Ti3V2Si3 in P63/mcm | PBEsol, quasi-harmonic to first order | c-axis coefficient of thermal expansion α_c at room temperature calculated with PBEsol: 10.2 ×10⁻⁶ K⁻¹